Calculated properties

At the DFT (LDA) level, Cd3Hg2S3Te2 in I-4m2 shows a theoretical bandgap energy of 0.00 eV.